Within r2SCAN, interstitial I in TaN (P-62m) (most stable site, I takes a site of N and pushes that atom out, I next to 5 Ta and 5 N, host Ta/N displaced off the lattice sites) is found to have a ħω_min of the three I normal modes (frozen host) of 24 meV, an I LVM energy (middle of 3 modes, fixed host) of 29 meV and a highest of the three localised-mode energies of iodine (frozen host) of 36 meV.